The (010) facet of TiNbAl6 (space group C2/m) (film thickness 9.6 Å) was studied in GGA-PBE, where its density of states within about 0.2 eV of the Fermi level equals 0.616 states/eV per atom.

The (001) surface of Li2MnCoAs2 (space group P-4m2) (12.5 Å film) was studied in GGA-PBE (remark: doubtful), where its density of states within about 0.2 eV of the Fermi level equals 0.564 states/eV per atom, its spin polarisation near the Fermi level equals -17.48 % and its largest spin moment on one atom equals 2.271 μB.

Within GGA-PBE, the (11-20) facet of IrRh2 (space group P-3m1) (film thickness 5.4 Å) is found to have a surface energy of 2.63 J/m².

ordered Sc1.5Al0.5YN3 (space group C2) was studied in GGA-PBE, where its mean distance from Y to its 6 nearest neighbours equals 2.382 Å and its mean distance from Al to its 6 nearest neighbours equals 2.266 Å.

A neutral vacant fluorine site in Li4NF (space group I4_1/a) (24-atom supercell) was studied in PBE+D3(BJ), where its net spin moment of the cell equals 1 μB and its largest spin moment on one atom equals 0.029 μB.

The (100) facet of HfNi2Si2 (space group I4/mmm) (film thickness 7.4 Å) was studied in WC, where its density of states within about 0.2 eV of the Fermi level equals 0.830 states/eV per atom.

ordered SiAs0.5P0.5 (space group Cm) was studied in PBE+D4 (remark: doubtful), where its mean electron mass equals 0.37 electron masses.

Within r²SCAN+D3(BJ)-ATM, the (100) facet of hafnium oxide (HfO2) (space group P4_2/nmc) (film thickness 14.4 Å) is found to have an ionization potential of 6.00 eV.